Ba2Pd (I41/amd), (101) surface; PBEsol; work function φ: 2.30 eV
LiYAlB6(012) slab (Pmma); r2SCAN; work function φ: 3.50 eV
Co2B(111) slab (I4/mcm); r2SCAN; work function φ: 4.70 eV
SrNiH3(11-20) slab (P6_3/mmc), ISPIN = 1; r2SCAN; work function φ: 2.65 eV
RuPt5(102) slab (P4/mmm); r2SCAN; work function φ: 5.36 eV
AgCd3 (I4/mmm), (111) surface; r2SCAN; work function φ: 4.09 eV
AuO2 (P42/mnm), (210) surface; r2SCAN; work function φ: 6.73 eV
V2CH (R-3m), (10-14) surface; r2SCAN; work function φ: 4.02 eV
YRhSi2(111) slab (Cmcm); r²SCAN+rVV10; work function φ: 4.35 eV
Ti2Be3Ge(11-20) slab (P6_3/mmc); r2SCAN; work function φ: 4.69 eV
Mg10N(10-15) slab (P-3m1); r2SCAN; work function φ: 3.65 eV
CaCu2Ga8(103) slab (I4/mmm); r2SCAN; work function φ: 3.95 eV
ErHg2In(111) slab (Fm-3m); LDA; work function φ: 4.61 eV
Nb3W(331) slab (Fm-3m); r2SCAN; work function φ: 4.17 eV
Re2B(10-11) slab (P6_3/mmc); r2SCAN; work function φ: 4.89 eV
Pd4S (P-421c), (100) surface; r2SCAN; work function φ: 5.11 eV
Lu3YC3(11-20) slab (R3c); r2SCAN; work function φ: 2.40 eV
Tc2N(0001) slab (P6_3/mmc); r2SCAN; work function φ: 5.75 eV
NbV2(311) slab (Fd-3m); r²SCAN+rVV10; work function φ: 4.04 eV
Pt5AgP(001) slab (P4/mmm); r²SCAN+rVV10; work function φ: 5.54 eV
MoPt2 (Immm), (101) surface; r2SCAN; work function φ: 5.24 eV
HgSn8(100) slab (Pmm2); r²SCAN+rVV10; work function φ: 4.24 eV
WC-type VN(11-22) slab; r2SCAN; work function φ: 3.28 eV; vs lab value: VN (Fm-3m): work function = 3.56 eV
Y4ZrRh2N(311) slab (C2/c); PBEsol; work function φ: 2.82 eV
CuSF(012) slab (P-1); r2SCAN; work function φ: 5.62 eV
TiVTc4(102) slab (P4/mmm); PBEsol; work function φ: 4.33 eV
TiZn2In(111) slab (P4/mmm); r2SCAN; work function φ: 4.27 eV
PtSnO4(100) slab (I4_1md); r2SCAN; work function φ: 6.87 eV
BaNi3Ge2(11-20) slab (P6_3/mmc), ISPIN = 1; r2SCAN; work function φ: 3.19 eV
ZrNb2SnH6 (I4/mmm), (105) surface; r2SCAN; work function φ: 4.02 eV
ZrAs(100) slab (Fm-3m); r2SCAN; work function φ: 3.75 eV
ReRuOs(010) slab (Cmcm); r2SCAN; work function φ: 4.79 eV